| Formula | Space group | System | Theory | Average nearest-neighbor distance [Å] | Mean distance d_avg of the 6 nearest atoms from the Mg site [Å] |
|---|---|---|---|---|---|
| Pb2MgSSe2 | I4mm | fixed Pb2CdSSe2 cell | r2SCAN | 2.726 | 2.872 |